Simulation summary

formula	space group	case	theory	remark	width-normalized ballistic conductance [G₀/nm]	area-normalized ballistic conductance [×10¹⁵ S/m²]	ballistic conductance per unit area normalised by its bulk value	σ/σ$_{bulk}$ (same constant τ)	majority-spin ballistic conductance fraction G$_{maj}$/(G$_{maj}$ + G$_{min}$) [%]
Ti	P63/mmc	free-standing 0.51 nm thick (10-10) film, 4 atomic layers, both faces Ti-terminated and cut 0.85 Å above the next layer, 300 K, current along [1-210]	r²SCAN	not checked against measurements; a lower magnetic state may have been missed; magnetic here, unlike the bulk, perhaps spuriously; functionals differ widely on its moments	5.52	0.841	1.37	1.18	59